DFT results

Within DFT-PBE, MgGeO3 in I4/mcm (at 7.5 GPa) is found to have a lattice constant a of 5.106 Å, a lattice constant c of 7.327 Å, a density of 5.040 g/cm³, a mean distance to the nearest neighbour of 1.932 Å, a shortest distance from Mg to its first shell of neighbours of 2.209 Å and a longest distance from Mg to its first shell of neighbours of 2.209 Å. In the lab, MgGeO3 (ilmenite, R-3) at ambient pressure shows a density of 4.97 g/cm³.
Within DFT-PBE, SnGeSb4Te8 in Cm (+1% uniaxial strain along [001]) is found to have a lattice constant a of 13.83 Å, a lattice constant b of 6.151 Å, a lattice constant c of 12.57 Å, a density of 5.789 g/cm³, a mean distance to the nearest neighbour of 2.876 Å and a shortest distance from Sn to its first shell of neighbours of 2.910 Å.
Within DFT-PBEsol, In3GaPSb3 in Pmm2 (+1.5% biaxial strain in the (001) plane) is found to have a lattice constant a of 4.488 Å, a lattice constant b of 4.494 Å, a lattice constant c of 12.32 Å, a density of 5.416 g/cm³, a mean distance to the nearest neighbour of 2.686 Å and a shortest distance from P to its first shell of neighbours of 2.620 Å.
Sn3SiO8 in Cmmm was studied in DFT-PBE, where its lattice constant a equals 6.595 Å, its lattice constant b equals 6.614 Å, its lattice constant c equals 6.214 Å, its density equals 6.275 g/cm³, its mean distance to the nearest neighbour equals 1.929 Å and its shortest distance from O to its first shell of neighbours equals 1.841 Å.
IrPb in P6/mmm was studied in DFT-r2SCAN, where its lattice constant a equals 5.739 Å, its lattice constant c equals 4.516 Å, its density equals 15.44 g/cm³, its mean distance to the nearest neighbour equals 2.812 Å and its shortest distance from Pb to another atom equals 2.801 Å.
Within DFT-PBEsol, GaAlO3 in Cm is found to have a lattice constant a of 12.07 Å, a lattice constant b of 2.983 Å, a lattice constant c of 5.723 Å, a density of 4.806 g/cm³, a mean distance to the nearest neighbour of 1.827 Å and a β of the conventional cell of 103.8 °.
Pb2SSe in P4/mmm was studied in DFT-r2SCAN, where its lattice constant a equals 4.301 Å, its lattice constant c equals 6.079 Å, its density equals 7.759 g/cm³, its mean distance to the nearest neighbour equals 3.039 Å, its shortest distance from Se to its first shell of neighbours equals 3.039 Å and its longest distance from Se to its first shell of neighbours equals 3.041 Å.
KFeTe2 in C2/c was studied in DFT-PBE, where its lattice constant a equals 7.791 Å, its lattice constant b equals 12.68 Å, its lattice constant c equals 5.930 Å, its density equals 4.313 g/cm³, its mean distance to the nearest neighbour equals 2.809 Å and its β of the conventional cell equals 113.0 °.
Within DFT-r2SCAN, NbW2Al6 in C222 is found to have a lattice constant a of 4.883 Å, a lattice constant b of 8.456 Å, a lattice constant c of 6.821 Å, a density of 7.340 g/cm³ and a mean distance to the nearest neighbour of 2.642 Å.
Within DFT-r2SCAN, stannite Cu2CdGeSe4 in I-42m (-0.75% biaxial strain in the (110) plane) is found to have a lattice constant a of 5.774 Å, a lattice constant c of 11.00 Å, a density of 5.688 g/cm³, a mean distance to the nearest neighbour of 2.432 Å, a shortest distance from Se to its first shell of neighbours of 2.399 Å and a longest distance from Se to its first shell of neighbours of 2.663 Å. In experiments on unstrained Cu2CdGeSe4 (α, stannite type, I-42m), a = 5.748, c = 11.053 Å and the density is 5.45 g/cm³.
Within DFT-PBEsol, GeSiCSn in P3m1 (at 16 GPa) is found to have a lattice constant a of 3.467 Å, a lattice constant c of 18.33 Å, a density of 6.042 g/cm³, a mean distance to the nearest neighbour of 2.057 Å, a shortest distance from Si to its first shell of neighbours of 1.826 Å and a longest distance from Si to its first shell of neighbours of 1.849 Å.
Within DFT-PBEsol, Zr4SiC in Imma is found to have a lattice constant a of 6.761 Å, a lattice constant b of 7.021 Å, a lattice constant c of 9.878 Å, a density of 5.736 g/cm³, a mean distance to the nearest neighbour of 2.343 Å and a shortest distance from Si to its first shell of neighbours of 2.547 Å.